Task: estimate the GGA-PBEsol result for ε-Ag3Sn ((001)-plane biaxial strain: -2.4%) (remark: doubtful).
Answer: strain energy E_s 8.151 meV/atom

Q: What does PET-OMAD-S (machine-learned potential) give for η2-AlCu (C2/m) (+1.6% [100] uniaxial strain)?
A: The strain energy E_s is 1.485 meV/atom and the uniaxial stress (tension positive) is 2.192 GPa.

Q: What does GGA-PBEsol give for ordered Cd0.25Zn0.75S0.5Te0.5 (Cmm2) ((010) in-plane biaxial strain of +2%, no out-of-plane cell relaxation)?
A: The strain energy E_s is 6.934 meV/atom and the direction-averaged in-plane stress σ_ip (positive for tension) is 2.412 GPa.

Task: estimate the MACE-MPA-0 (machine-learned potential) result for orthorhombic TiNiSi (Pnma) (+3% uniaxial strain along [010], other dimensions held).
Answer: strain energy E_s 8.231 meV/atom and uniaxial stress (tension positive) 6.423 GPa

Task: estimate the GFN1-xTB (tight binding) result for ordered W0.5Mo0.5Se2 (Pmma) ((100)-plane biaxial strain: +2%).
Answer: strain energy E_s 8.297 meV/atom and direction-averaged in-plane stress σ_ip (positive for tension) 3.314 GPa

Task: estimate the GGA-PBEsol result for MgZn2O3 (I-4m2) (+2.4% biaxial strain in the (001) plane).
Answer: strain energy E_s 3.772 meV/atom and direction-averaged in-plane stress σ_ip (positive for tension) 2.076 GPa

Q: What does PET-OMat-S (machine-learned potential) give for PbVO3 (P4mm) (-0.8% biaxial strain in the (110) plane)?
A: The strain energy E_s is 0.739 meV/atom and the direction-averaged in-plane stress σ_ip (positive for tension) is -1.056 GPa.

Task: estimate the GGA-PBEsol result for Ge5C3 (P-43m) (+2% [001] uniaxial strain).
Answer: strain energy E_s 3.334 meV/atom and uniaxial stress (tension positive) 3.899 GPa

Task: estimate the LDA result for Cu6STe5 (Pmm2) ((001)-plane biaxial strain: +1%) (remark: doubtful: it includes the strain energy of another functional's geometry).
Answer: strain energy E_s 3.012 meV/atom

Task: estimate the GGA-PBE result for ordered In0.5Al0.5P0.5Sb0.375As0.125 (R3m) ((0001)-plane biaxial strain: -0.5%).
Answer: strain energy E_s 0.529 meV/atom and direction-averaged in-plane stress σ_ip (positive for tension) -0.626 GPa

Task: estimate the PET-OMat-S (machine-learned potential) result for ordered GaP0.25As0.75 (Pc) ((010) in-plane biaxial strain of +3%, no out-of-plane cell relaxation).
Answer: strain energy E_s 18.98 meV/atom and direction-averaged in-plane stress σ_ip (positive for tension) 4.091 GPa

Q: What does PET-OMAD-S (machine-learned potential) give for BaReO3 (P63mc) (-1% biaxial strain in the (0001) plane)?
A: The strain energy E_s is 1.183 meV/atom and the direction-averaged in-plane stress σ_ip (positive for tension) is -1.288 GPa.

Q: What does rev-vdW-DF2 give for TiMoTe4 (P-3m1) ((0001)-plane biaxial strain: -2%) (remark: doubtful)?
A: The strain energy E_s is 7.144 meV/atom.

Task: estimate the PET-OMAD-S+D3(BJ) (machine-learned potential) result for BeCd4Se2Te3 (Cm) (+2% [001] uniaxial strain).
Answer: strain energy E_s 0.995 meV/atom and uniaxial stress (tension positive) 0.606 GPa

Task: estimate the rev-vdW-DF2 result for ordered MgSn0.5Ge0.5O2 (Cm) (-3% [100] uniaxial strain).
Answer: strain energy E_s 5.678 meV/atom and uniaxial stress (tension positive) -4.578 GPa

Q: What does r²SCAN give for BaSrCa2Ti4O12 (I4/mmm) (+1% biaxial strain in the (001) plane)?
A: The strain energy E_s is 2.825 meV/atom and the direction-averaged in-plane stress σ_ip (positive for tension) is 3.736 GPa.